Calculated properties

At the RPBE ΔSCF on r2SCAN+rVV10 geometries level, a surface Al atom (bonded to 6 Ni and 4 Al, and to Cl of the adsorbate; level with the adsorbate-free surface's top heavy atom; one of 2 alike) beside reacted SiH3Cl (split into SiH3 (on Ni) and Cl (on Al and Ni)) on pristine NiAl(110) (areal coverage of 1.08 per square nanometer) (remark: its lab check passed, but had no case like this; other products may be lower) shows an aluminum 2p3/2 core-electron binding energy shift (ΔCEBE) from the same level in the substrate of 0.30 eV.
At the r²SCAN level, an O atom (neighbours Ga at 1.87 Å (which has 4 O), In at 2.15 Å (5 O), In at 2.26 Å (5 O), In at 2.27 Å (5 O); 2.49 Å from the defect) at interstitial H (charge -1; as H on metal; nearest metals In at 1.9 Å, In at 2.1 Å, In at 2.8 Å, In at 2.8 Å and Zn at 2.9 Å) in amorphous InGaZnO4 of low density (4.75 g/cm³) (remark: such values missed their lab check; a learned potential made the glass; the structure isn't a minimum in HSE06; usually not the lowest form at this charge) shows a C_Q (e²qQ/h) of ¹⁷O of 1.79 MHz and a quadrupolar asymmetry parameter η_Q of 0.74.
At the ωB97M-V/C-PCM//B3LYP-D4 level, the aqueous cleavage of the Si-F bond of Si(SiH3)3-F (a cluster model of silicon after a halogen's etch) by HO2⁻ (keeping its O-O bond) (3 extra explicit H2O, [etchant] = 1 M, associative pathway) (remark: this method missed its lab check) shows a Gibbs free energy barrier at 25 °C (largest rise from the reactants or any preceding minimum, including off-path minima) of 47.6 kJ mol⁻¹ and a per-bond log10 TST rate (rate in s⁻¹) for 1 M etchant at T = 25 °C of 4.4.
At the r2SCAN+rVV10 level, a free-standing (-201) film of 6 cation layers cut from β (C2/m) Ga2O3 (indexed on a 12.2 × 3.0 × 5.8 Å cell, 2×1 cell, with 6 H2O taken up on each face per 45 Å² cell) (remark: this method missed its lab check) shows a surface energy γ (mean of both faces, relative to the crystal and free H2O at 0 K) of -1.17 J/m2 and a ΔE_ads per H₂O vs. the bare slab (exothermic if negative) of -1.147 eV.
According to RPA+rSE@PBEsol//r2SCAN+rVV10, atomic oxygen on clean p(2×2)-reconstructed Ge(100) with asymmetric dimers (surface concentration 0.78E14 cm-2) (remark: not checked against measurements; a bond of the surface opens) has a binding energy to the surface (negative if bound) of -5.30 eV.
At the DLPNO-CCSD(T)/CBS//B3LYP-D4 plus ωB97M-V/SMD solvation level, the Si–Si oxidation reaction between the HO₂⁻ anion and the Si(OH)₃–SiH₃ molecular cluster model of silicon in water (3 additional explicit water molecules, 1 M etchant, stepwise oxidation) (remark: this method missed its lab check; the change with temperature is unreliable) shows a per-bond log10 TST rate (rate in s⁻¹) for 1 M etchant at T = 80 °C of 8.6.
According to PBE0-D3(BJ), the gas-phase reaction GeCl(NH2)3 → GeCl(NH2)2 + NH2 (remark: not checked against measurements) has a bond dissociation energy at 298 K (as an enthalpy) of 350.4 kJ mol⁻¹ and a reaction entropy change at 298 K, 1 bar of 172 J/(mol K).
At the PBE0-D3(BJ)//ωB97X-D3(BJ) level, the gas-phase dissociative ionization e⁻ + InMe(OiPr) → InMe⁺ + OiPr + 2 e⁻ (remark: not checked against measurements) shows a thermodynamic threshold (T = 0 K) of 9.16 eV.
According to GGA-PBEsol, gallium-doped wurtzite Al₀.₆₇Sc₀.₃₃N (8.33% of cation sites) ((0001) monodomain film, in-plane biaxial strain -2%, a single quasi-random Al₂₈Sc₁₆Ga₄N₄₈ configuration) (remark: not checked against measurements) has a piezoelectric stress constant e33 of 1.80 C/m2, a piezoelectric stress constant e31 of -0.77 C/m2, a piezoelectric stress constant e15 of -0.40 C/m2 and a clamped-film piezoelectric coefficient e31,f of -1.75 C/m2.
At the HSE level, a Ga vacancy with added 3 H near the interface of amorphous SiO2 on amorphous InGaZnO4 (model 2) (depth in a-InGaZnO₄ = 2.4 Å, relative to interface 1) (remark: one site in one model; a metastable level; includes a wider rearrangement of the stack; an unsure charge correction; this method missed its lab check) shows a Fermi level above the amorphous InGaZnO₄ VBM at which charge states +4 and +3 have equal formation energy of 1.27 eV and a Fermi level above the amorphous InGaZnO₄ VBM at which charge states +3 and +2 have equal formation energy of 1.03 eV.
At the PBEsol on r2SCAN+rVV10 geometries level, an MFM capacitor at 0 V (ferroelectric: tetragonal P4mm PbTiO₃ (001), both electrodes: Pt (001)) (17 cation planes thick, ending in PbO, fcc Pt strained to fit the film, abrupt single-domain model, with La in place of all the outermost cations at its top interface, polarized toward the top interface) (remark: the same calculation in HSE06 missed its lab check; carriers spilled into the film in r2SCAN+rVV10, so barriers and fields reflect a pinned band edge, not the interface) shows a conduction-band offset from the electrode Fermi level (P away from the interface) of 0.93 eV, an electron SBH at the interface on the head side of the polarization vector of -0.41 eV, an E_F − E_V at the interface that the polarisation points away from of 0.68 eV and a depth of the valence-band maximum below the electrode Fermi level (P toward the interface) of 2.02 eV.
According to r²SCAN, an N vacancy near the interface of Si3N4 on Si(001) (3.7 Å into the amorphous Si3N4 from interface 1, at a site bonded to 3 Si) (remark: one site in one model; the same calculation in HSE06 missed its lab check) has an ε(+1/0) − E_VBM, Si of 0.16 eV and an ε(0/-1) − E_VBM, Si of 0.51 eV.